Sc₃S₄ [Fd-3m, no. 227] was studied in r²SCAN, where its D_calc equals 2.84 g/cm³, its crystal binding energy relative to isolated atoms equals 5.49 eV atom⁻¹ and its density of states at the Fermi energy equals 0.618 per eV per atom. Within r²SCAN+U, CuMg4O5 [I4/m] is found to have a D_calc of 4.29 g/cm³ and a ΔE vs. competing phases of 40 meV/atom. Within r²SCAN, SrCO₃ [P6₃/m, no. 176] is found to have a D_calc of 2.93 g/cm³, a ΔE vs. competing phases of 114 meV/atom and a crystal binding energy relative to isolated atoms of 5.94 eV atom⁻¹. Measurements on SrCO3 (strontianite, Pnma) find a density of 3.785 g/cm³ (X-ray density from cell). Within r²SCAN+rVV10, La₂NiSnS₆ [P2₁/c, no. 14] is found to have a D_calc of 4.99 g/cm³, a ΔE vs. competing phases of 57 meV/atom and a crystal binding energy relative to isolated atoms of 5.03 eV atom⁻¹.